Simulation summary

At the GGA-PBEsol level, perovskite-type CeRh3B (remark: doubtful: the average over energy may be far from the value at the Fermi level itself, and can even change the other way) shows an electronic DOS in a window of about ±0.4 eV centered on the Fermi energy of 2.861 states/eV per atom.